First-principles data

Formula, Symmetry, Case, experiment, Theory, Remark, Result
Ni2O4Sr, P-1, "double counting: following, kelvin: 600", -, "PBEsol+DMFT at 600 K, paramagnetic", -, "paramagnetic bandgap Eg calculated with DMFT 0.3 eV; maximum persistent local moment μ_loc (one Cartesian component, paramagnetic DMFT) 1.00 μB; maximum instantaneous local moment along a single axis (DMFT) 1.36 μB"
scheelite holmium chromate, -, "double counting: following, kelvin: 600", -, "PBEsol+DMFT at 600 K, paramagnetic", 4f levels left out; 4f moments left out, "paramagnetic bandgap Eg calculated with DMFT 0.0 eV; DMFT quasiparticle mass enhancement m*/mb 2.50; electronic specific heat coefficient γ per formula unit from dynamical mean-field theory 30.4 mJ/(mol K²); maximum persistent local moment μ_loc (one Cartesian component, paramagnetic DMFT) 1.00 μB; maximum instantaneous local moment along a single axis (DMFT) 1.80 μB"
titanium(III) oxide, C2/c, "double counting: following, bands: r2scan, kelvin: 600", Ti2O3 (R-3c): band gap = 0.1 eV, "r2SCAN+DMFT at 600 K, paramagnetic", -, paramagnetic bandgap Eg calculated with DMFT 0.0 eV; maximum instantaneous local moment along a single axis (DMFT) 1.32 μB
orthorhombic perovskite CaO3V, -, "double counting: following, bands: r2scan, kelvin: 600", -, "r2SCAN+DMFT at 600 K, paramagnetic", -, "paramagnetic bandgap Eg calculated with DMFT 0.0 eV; maximum persistent local moment μ_loc (one Cartesian component, paramagnetic DMFT) 0.59 μB; maximum instantaneous local moment along a single axis (DMFT) 1.55 μB"
Li4Nb2Ni3O16Pd3, C2/m, "double counting: following, bands: r2scan, kelvin: 600", -, "r2SCAN+DMFT at 600 K, paramagnetic", -, "paramagnetic bandgap Eg calculated with DMFT 1.6 eV; maximum persistent local moment μ_loc (one Cartesian component, paramagnetic DMFT) 1.86 μB; maximum instantaneous local moment along a single axis (DMFT) 1.90 μB"
O3-type BiNa3Ni2O6, -, "double counting: following, bands: r2scan, kelvin: 600", -, "r2SCAN+DMFT at 600 K, paramagnetic", -, "paramagnetic bandgap Eg calculated with DMFT 2.3 eV; maximum persistent local moment μ_loc (one Cartesian component, paramagnetic DMFT) 1.89 μB; maximum instantaneous local moment along a single axis (DMFT) 1.92 μB"
Mg2S5V3, C2/m, "double counting: following, bands: pbesol, kelvin: 600", -, "PBEsol+DMFT at 600 K, paramagnetic", -, "paramagnetic bandgap Eg calculated with DMFT 1.6 eV; maximum persistent local moment μ_loc (one Cartesian component, paramagnetic DMFT) 2.92 μB; maximum instantaneous local moment along a single axis (DMFT) 3.05 μB"
KBaRuH6, I-4m2, "double counting: following, bands: pbesol, kelvin: 600", -, "PBEsol+DMFT at 600 K, paramagnetic", -, "paramagnetic bandgap Eg calculated with DMFT 1.2 eV; maximum persistent local moment μ_loc (one Cartesian component, paramagnetic DMFT) 1.05 μB; maximum instantaneous local moment along a single axis (DMFT) 1.49 μB"
O4SiV2, Fd-3m, "double counting: following, bands: pbesol, kelvin: 600", -, "PBEsol+DMFT at 600 K, paramagnetic", -, "paramagnetic bandgap Eg calculated with DMFT 2.2 eV; maximum persistent local moment μ_loc (one Cartesian component, paramagnetic DMFT) 2.87 μB; maximum instantaneous local moment along a single axis (DMFT) 2.96 μB"
Mg2MoO4, Fd-3m, "double counting: following, bands: pbesol, kelvin: 600", -, "PBEsol+DMFT at 600 K, paramagnetic", -, "paramagnetic bandgap Eg calculated with DMFT 1.6 eV; maximum persistent local moment μ_loc (one Cartesian component, paramagnetic DMFT) 1.78 μB; maximum instantaneous local moment along a single axis (DMFT) 2.13 μB"
Ni2O, Pn-3m, "double counting: following, bands: r2scan, kelvin: 600", -, "r2SCAN+DMFT at 600 K, paramagnetic", -, "paramagnetic bandgap Eg calculated with DMFT 0.0 eV; maximum persistent local moment μ_loc (one Cartesian component, paramagnetic DMFT) 0.25 μB; maximum instantaneous local moment along a single axis (DMFT) 1.00 μB"
CaO4Ti2, Cmcm, "double counting: following, bands: r2scan, kelvin: 600", -, "r2SCAN+DMFT at 600 K, paramagnetic", -, "paramagnetic bandgap Eg calculated with DMFT 0.0 eV; maximum persistent local moment μ_loc (one Cartesian component, paramagnetic DMFT) 0.55 μB; maximum instantaneous local moment along a single axis (DMFT) 1.30 μB"